First-principles data

the aqueous reaction HCl + GeH2(GeH3)2 → GeHCl(GeH3)2 + H2, undissociated molecules at 1 mol/L in pure water, no explicit solvent
functional: r2SCAN-D4/SMD//B3LYP-D4
remark: checked against only a few measurements
ΔG_rxn at 25 °C: -53.6 kJ/mol

aqueous-phase scission of the titanium–oxygen bond in Ti(OH)3-OTi(OH)3 (a molecular model for TiO2) by H3PO4, 3 extra explicit H2O, [etchant] = 1 M, incoming ligand coordinates to the metal first
functional: PBE0-D3(BJ)/SMD//B3LYP-D4
remark: this method missed its lab check; rough, as its top isn't a saddle; B3LYP-D4 and ωB97M-V disagree, so the saddle may be misplaced; the metal has fewer neighbors than in many solids, so may react far more easily than its film; the metal may hold too few waters; ωB97M-V's barriers on metals are below measured ones; forms with a further bridge, which can be much lower, were left out
Gibbs energy of activation at 25 °C taken as the largest increase from the reactants or any preceding minimum: 36.5 kJ/mol
log₁₀(k_TST/s⁻¹) per bond (25 °C, [etchant] = 1 M): 6.4

Si(100)-2×1 covered by OH and H (one each per dimer), same-side OH arrangement along the dimer row, reaction O-H* + MoO2Cl2 → O-MoO2Cl* + HCl (first ligand exchange), surface cell area 1.18 nm²
functional: transition-state theory on rev-vdW-DF2//r2SCAN+rVV10
remark: r2SCAN+rVV10 missed its lab check on barriers
base-10 logarithm of the per-site rate (s⁻¹, per free site) of barrier crossing from the gas at 1 Torr and 100 °C: 2.6
base-10 logarithm of the per-site rate (s⁻¹, per free site) of barrier crossing from the gas at 1 Torr and 200 °C: 2.0
base-10 logarithm of the per-site rate (s⁻¹, per free site) of barrier crossing from the gas at 1 Torr and 300 °C: 1.7
base-10 logarithm of the per-site rate (s⁻¹, per free site) of barrier crossing from the gas at 1 Torr and 400 °C: 1.5
log10 of the rate constant in s⁻¹ from the adsorbed state at 100 °C: 5.2
log10 of the rate constant in s⁻¹ from the adsorbed state at 200 °C: 6.8

Al_ad on La-terminated C15-Al2La(331), bulk-terminated, minimum-surface-energy termination
functional: PBEsol + transition-state theory with r2SCAN vibrations
remark: the same calculation in r2SCAN missed its lab check on pure metals' adatoms; this ideal face wouldn't be stable in equilibrium
log10 D_defect (cm²/s) at 300 °C, ∥ [-110]: -12.1